Within DFT (PBEsol), a neutral vacant P site (VP) in B4P2AsSb (P-4m2, no. 115) (32-atom supercell, referenced to the pure elements) (remark: doubtful: the cell, or its vacuum, may be too small for this result) is found to have an energy of formation of 4.78 eV.
Within DFT (PBEsol), a Cl atom occupying a Se lattice site (ClSe) (site 2 of 2) in Pb7S4Se3 (C2/m, no. 12) (1 of 9 replaced) is found to have an energy of substitution of -0.30 eV.